Calculated properties

HSE06 gives an iridium dopant on an aluminum site (Ir_Al) in wurtzite AlN (overall spin moment 1 μB when the defect charge is +1, 2 μB when it is 0) a (0/+1) charge transition level above the VBM of 2.30 eV and a (0/+1) charge transition level below the CBM of 3.30 eV.